Computed values

compound & symmetry & system & functional & remark & result \\
\hline
Ag₂BGaO₄ & No. 82 & Co_Ga & r2SCAN with HSE06 band edges & further charges may be stable & (0/+) defect level above the top of the valence band 0.94 eV; (0/+) defect level below the bottom of the conduction band 1.14 eV \\
AgAlF₆Zn & No. 163 & Hᵢ & r2SCAN with HSE06 band edges & - & (−/+) defect level above the top of the valence band 2.95 eV; (−/+) defect level below the bottom of the conduction band 1.69 eV \\